The (010) surface of AlSb3O6 [Cmc21] was studied in band alignment in G0W0 (on r2SCAN's bands) (remark: the crystal distorts in a learned potential), where its IP (G0W0, most stable surface) equals 7.36 eV and its EA (G0W0) equals 2.67 eV. Ge_O in CaO3 [Aea2, orthorhombic] was studied in the study of a defect (r2SCAN, against HSE06's band edges, with one trapped carrier's self-interaction removed), where its ΔHf of the defect at EF = E_VBM + Eg/2 in its most favorable growth limit equals -0.07 eV.